{"compound": "(11-20) θ-tantalum(III) nitride surface", "system": "5.9 Å thin film", "method": "DFT-PBE", "⟨d_NN⟩ [Å]": 2.117, "geometric slab thickness excluding atomic radii [Å]": 4.207, "shortest interatomic contact [Å]": 2.060}
{"compound": "(001) NaSb surface", "space_group": "P2₁/c", "system": "11.0 Å thin film", "method": "DFT-r2SCAN", "⟨d_NN⟩ [Å]": 3.032, "geometric slab thickness excluding atomic radii [Å]": 9.630, "shortest interatomic contact [Å]": 2.864}
{"compound": "(11-20) Na₂LiSbO₄ surface", "space_group": "P-6m2", "system": "5.4 Å thin film", "method": "DFT-PBEsol", "⟨d_NN⟩ [Å]": 1.940, "geometric slab thickness excluding atomic radii [Å]": 4.748, "shortest interatomic contact [Å]": 1.780}
{"compound": "(11-20) Li₂TaNbO₆ surface", "space_group": "R-3", "system": "10.4 Å thin film", "method": "DFT-PBE", "remark": "doubtful: the cells may differ in a second way, such as a distortion that only some of them made, so their differences needn't come from the stated change", "⟨d_NN⟩ [Å]": 1.905, "shortest interatomic contact [Å]": 1.776}
{"compound": "α-stannous selenide", "system": "freestanding sheet, 3-layer-thick film", "method": "r2SCAN+rVV10", "⟨d_NN⟩ [Å]": 2.735, "z_max − z_min of the atomic positions [Å]": 14.52, "mean layer spacing [Å]": 5.776}
{"compound": "disodium telluride (Na₂Te)", "system": "film, in (110) orientation,, ca. 8 Å thick, outermost sodium exchanged for lithium", "method": "DFT-PBE", "⟨d_NN⟩ [Å]": 3.001, "z_max − z_min of the atomic positions [Å]": 4.895, "substituent–host nearest-neighbor distance in the film [Å]": 3.003}
{"compound": "trilithium bismuthide (Li₃Bi)", "space_group": "P6₃/mmc", "system": "(0001) face, 8.5 Å thin film", "method": "DFT-PBEsol", "⟨d_NN⟩ [Å]": 2.715, "geometric slab thickness excluding atomic radii [Å]": 6.655, "shortest interatomic contact [Å]": 2.665}
{"compound": "(11-20) PbSiC₂ surface", "space_group": "P6₃mc", "system": "6.8 Å thin film", "method": "DFT-PBE", "⟨d_NN⟩ [Å]": 1.822, "geometric slab thickness excluding atomic radii [Å]": 6.713, "shortest interatomic contact [Å]": 1.380}
{"compound": "(11-20) GaAl₂As₃ surface", "space_group": "P3m1", "system": "4.0 Å thin film", "method": "DFT-PBEsol", "⟨d_NN⟩ [Å]": 2.404, "geometric slab thickness excluding atomic radii [Å]": 2.505, "shortest interatomic contact [Å]": 2.400}
{"compound": "(11-20) LiYNCl surface", "space_group": "R3m", "system": "7.0 Å thin film", "method": "DFT-PBE", "⟨d_NN⟩ [Å]": 2.188, "geometric slab thickness excluding atomic radii [Å]": 5.794, "shortest interatomic contact [Å]": 2.017}
{"compound": "(001) MoPt2-type VNi₂ surface", "system": "7.5 Å thin film", "method": "DFT-PBEsol", "⟨d_NN⟩ [Å]": 2.458, "geometric slab thickness excluding atomic radii [Å]": 6.155, "shortest interatomic contact [Å]": 2.447}
{"compound": "TiVO4", "space_group": "Cmmm", "system": "(010) surface, 6.5 Å film", "method": "DFT-PBEsol", "⟨d_NN⟩ [Å]": 1.836, "geometric slab thickness excluding atomic radii [Å]": 5.855, "shortest interatomic contact [Å]": 1.767}
{"compound": "AuZnGa", "system": "(10-10) film, about 12 Å thick (on the ordered crystal's own axes), with Ag for the outermost Au", "method": "DFT-PBEsol", "⟨d_NN⟩ [Å]": 2.640, "z_max − z_min of the atomic positions [Å]": 10.76, "substituent–host nearest-neighbor distance in the film [Å]": 2.609}
{"compound": "niobium(IV) selenide (NbSe₂)", "space_group": "P6₃/mmc", "system": "freestanding sheet, 5-layer-thick film", "method": "PBE+D3(BJ)", "⟨d_NN⟩ [Å]": 2.596, "z_max − z_min of the atomic positions [Å]": 28.71, "mean layer spacing [Å]": 6.332}
{"compound": "(010) WMoGe₂Si₂ surface", "space_group": "Cmmm", "system": "16.2 Å thin film", "method": "DFT-PBE", "⟨d_NN⟩ [Å]": 2.602, "geometric slab thickness excluding atomic radii [Å]": 15.37, "shortest interatomic contact [Å]": 2.418}
{"compound": "(001) Ta₂VC₃ surface", "space_group": "Immm", "system": "18.6 Å thin film", "method": "DFT-PBE", "⟨d_NN⟩ [Å]": 2.154, "geometric slab thickness excluding atomic radii [Å]": 17.06, "shortest interatomic contact [Å]": 2.075}